With rev-vdW-DF2, we obtain for diffusion of subsurface B toward the Si/Ti-terminated Ti5Si3(0001) surface (boron at 2.1 atoms per nm², moving from its lowest energy minimum at depths of 2.15 to 4.3 Å to its lowest at depths up to 2.15 Å) (remark: not checked against measurements) an overall barrier (without zero-point energy) of 3.13 eV, a zero-point correction to the barrier of -0.03 eV and a rate prefactor (300 °C) of 8.8e+12 s⁻¹. Calculations on outward migration of nitrogen at the Mo(321) stepped surface (weakest-bound of 6 N adatoms per supercell (10.8 atoms/nm²), from its preferred site 2.15 to 4.3 Å below the surface to its preferred subsurface site in the top 2.15 Å, others still adsorbed) with RPBE on rescaled rev-vdW-DF2 geometries (remark: not checked against measurements; a whole plane shifted sideways, so it may depend on the slab's size) yield an overall barrier (without zero-point energy) of 1.22 eV. With HSE06-D3(BJ)//r²SCAN+rVV10 with a CCSD(T) cluster correction, we obtain for the etch step (*C)2(*CH)CH + OH(g) → (*C)2(*CH)C• + H2O(g) (OH• taking H) on diamond(100)-(2×1), with one H on each dimer atom (1.01 nm² cell) (remark: this method missed its lab check on barriers; no saddle was found; semilocal DFT tends to lower or remove radicals' barriers; the barrier from the intact adsorbed state is unknown) an overall barrier (largest rise from any state to a later one, desorption included) of 0.27 eV. With HSE06-D3(BJ)//r²SCAN+rVV10 with a ωB97M-V cluster correction, we obtain for the etch step (*O)3SiCl + HF(g) + H2O(g) → (*O)2SiClF + *OH + H2O(g) (HF breaking the Si-O back bond, with H2O as the proton's relay) on α-cristobalite SiO2(101) slab terminated with Cl at an areal density of 4.9 nm⁻² (1.63 nm² supercell) (remark: r2SCAN+rVV10 missed its lab check on barriers; a better way to the gas may need less) an overall barrier (largest rise from any state to a later one, desorption included) of 1.32 eV.